Within CCSD(T)//ωB97X-D3(BJ), the gas-phase dissociation C2H5 → C2H4 + H (parent molecule: ethyl radical) (remark: not checked against measurements) is found to have a BDE at 0 K of 1.50 eV.
Within r2SCAN-D4//ωB97X-D3(BJ), the gas-phase dissociation AsOCl3 → AsCl3 + O (remark: not checked against measurements) is found to have a BDE at 0 K of 3.07 eV.
the gas-phase dissociation HfH4 → HfH3 + H was studied in B2GP-PLYP-D3(BJ)//ωB97X-D3(BJ) (remark: not checked against measurements), where its BDE at 0 K equals 3.31 eV.
Within r2SCAN-D4//ωB97X-D3(BJ), the gas-phase dissociation PH2(OiPr) → PH2 + OiPr (remark: not checked against measurements) is found to have a BDE at 0 K of 3.11 eV.
the gas-phase dissociation SiFCl2I → SiCl2I + F was studied in r2SCAN-D4//ωB97X-D3(BJ) (remark: not checked against measurements), where its BDE at 0 K equals 6.27 eV.
Within ωB97M-V//ωB97X-D3(BJ), the gas-phase dissociation 4-CF3C6H4NH2 → C7H5F3N (SMILES [NH]c1ccc(C(F)(F)F)cc1) + H (parent molecule: 4-(trifluoromethyl)aniline) (remark: not checked against measurements) is found to have a BDE at 0 K of 3.99 eV.
the gas-phase dissociation SiHFCl2 → SiHCl2 + F was studied in CCSD(T)//ωB97X-D3(BJ) (remark: not checked against measurements), where its BDE at 0 K equals 6.70 eV.
the dissociation of Mo(O)H2 into MoH2 and O in the gas phase was studied in ωB97M-V//ωB97X-D3(BJ) (remark: not checked against measurements), where its BDE at 0 K equals 6.34 eV.
the gas-phase dissociation WSF4 → WF4 + S was studied in PBE0-D3(BJ)//ωB97X-D3(BJ) (remark: not checked against measurements), where its BDE at 0 K equals 5.01 eV.
Within B2GP-PLYP-D3(BJ)//ωB97X-D3(BJ), the gas-phase dissociation MoCl3(NEt2) → MoCl3 + NEt2 (remark: not checked against measurements) is found to have a BDE at 0 K of 3.17 eV.
the dissociation of Si(O)HBr into SiOBr and H in the gas phase was studied in B2GP-PLYP-D3(BJ)//ωB97X-D3(BJ) (remark: not checked against measurements), where its BDE at 0 K equals 3.39 eV.
Within CCSD(T)//ωB97X-D3(BJ), the gas-phase dissociation GaMe3(PH3) → GaMe2(PH3) + CH3 (remark: not checked against measurements) is found to have a BDE at 0 K of 3.27 eV.
the gas-phase dissociation Si(CH2Ph)(OMe)3 → Si(OMe)3 + CH2Ph was studied in r2SCAN-D4//ωB97X-D3(BJ) (remark: not checked against measurements), where its BDE at 0 K equals 3.25 eV.
the dissociation of H2Se into SeH and H in the gas phase was studied in PBE0-D3(BJ)//ωB97X-D3(BJ) (remark: not checked against measurements), where its BDE at 0 K equals 3.23 eV.
homolytic cleavage of the S–H bond in gaseous SH was studied in r2SCAN-D4//ωB97X-D3(BJ) (remark: not checked against measurements), where its BDE at 0 K equals 3.68 eV.
the gas-phase dissociation InCl2(NHtBu) → InCl(NHtBu) + Cl was studied in B2GP-PLYP-D3(BJ)//ωB97X-D3(BJ) (remark: not checked against measurements), where its BDE at 0 K equals 3.80 eV.
the gas-phase dissociation SnH(OMe)2 → Sn(OMe)2 + H was studied in r2SCAN-D4//ωB97X-D3(BJ) (remark: not checked against measurements), where its BDE at 0 K equals 1.02 eV.
Within B2GP-PLYP-D3(BJ)//ωB97X-D3(BJ), the gas-phase dissociation SiMe2(OSiMe3)2 → (CH3)3SiOSi(CH3)OSi(CH3)3 + CH3 (parent molecule: octamethyltrisiloxane) (remark: not checked against measurements) is found to have a BDE at 0 K of 3.98 eV.
the gas-phase dissociation CaF → Ca + F was studied in B2GP-PLYP-D3(BJ)//ωB97X-D3(BJ) (remark: not checked against measurements), where its BDE at 0 K equals 5.40 eV.
the gas-phase dissociation SnBrI → SnBr + I was studied in ωB97M-V//ωB97X-D3(BJ) (remark: not checked against measurements), where its BDE at 0 K equals 2.56 eV.
Within CCSD(T)//ωB97X-D3(BJ), the gas-phase dissociation nPrSH → CH2CH2SH + CH3 (parent molecule: 1-propanethiol) (remark: not checked against measurements) is found to have a BDE at 0 K of 3.74 eV.
Within ωB97M-V//ωB97X-D3(BJ), the gas-phase dissociation Ti(NMe2)3 → Ti(NMe2)2 + NMe2 (remark: not checked against measurements) is found to have a BDE at 0 K of 3.57 eV.
the gas-phase dissociation Ga(MeCp)Me → GaMe + MeCp was studied in r2SCAN-D4//ωB97X-D3(BJ) (remark: not checked against measurements), where its BDE at 0 K equals 1.27 eV.
the gas-phase dissociation TMCTS → C3H13O4Si4 (SMILES C[SiH]1O[SiH]O[SiH](C)O[SiH](C)O1) + CH3 (parent molecule: 2,4,6,8-tetramethylcyclotetrasiloxane) was studied in PBE0-D3(BJ)//ωB97X-D3(BJ) (remark: not checked against measurements), where its BDE at 0 K equals 3.91 eV.
Within B2GP-PLYP-D3(BJ)//ωB97X-D3(BJ), the dissociation of MgCl(NCO) into Mg(NCO) and Cl in the gas phase (remark: not checked against measurements) is found to have a BDE at 0 K of 4.68 eV.
the gas-phase dissociation NHiPr → MeCH=NH + CH3 (parent molecule: isopropylaminyl radical) was studied in ωB97M-V//ωB97X-D3(BJ) (remark: not checked against measurements), where its BDE at 0 K equals 0.71 eV.
Within B2GP-PLYP-D3(BJ)//ωB97X-D3(BJ), the loss of AsH3 from SnH2(AsH3) to give SnH2 in the gas phase (remark: not checked against measurements) is found to have a BDE at 0 K of 0.58 eV.
Within ωB97M-V//ωB97X-D3(BJ), the gas-phase dissociation Sn(SH)3 → Sn(SH)2 + SH (remark: not checked against measurements) is found to have a BDE at 0 K of 1.26 eV.
the gas-phase dissociation WOCl4(NHMe2) → WCl4(NHMe2) + O was studied in B2GP-PLYP-D3(BJ)//ωB97X-D3(BJ) (remark: not checked against measurements), where its BDE at 0 K equals 6.09 eV.
Within ωB97M-V//ωB97X-D3(BJ), the gas-phase dissociation PS → P + S (remark: not checked against measurements) is found to have a BDE at 0 K of 4.61 eV.
Within PBE0-D3(BJ)//ωB97X-D3(BJ), the dissociation of InCl2I into InCl2 and I in the gas phase (remark: not checked against measurements) is found to have a BDE at 0 K of 2.60 eV.
Within CCSD(T)//ωB97X-D3(BJ), the gas-phase dissociation AsCl2(NEtMe) → AsCl(NEtMe) + Cl (remark: not checked against measurements) is found to have a BDE at 0 K of 3.32 eV.